Simulation summary

| Compound | Space group | Method | Bulk modulus [GPa] |
|---|---|---|---|
| rhombohedral Au2 Mg4 Pd1 | R-3m, No. 166 | PET-OMAD-S (machine-learned potential) | 73 |
| tetragonal Ge2 Ru2 Sc1 | I4/mmm, No. 139 | HSE06 | 162 |
| tetragonal Ag1 Cu1 W1 | I4mm, No. 107 | PBEsol | 196 |
| cubic Ag3 Se4 V1 | P-43m, No. 215 | SevenNet-l3i5 (machine-learned potential) | 17 |